We ran r²SCAN+rVV10 on Tl4RbBr5 [No. 71] and found that its Bader volume averaged over Rb sites is 28.6 Å^3, its Bader volume averaged over Tl sites is 33.3 Å^3 and its Bader volume averaged over Br sites is 41.0 Å^3.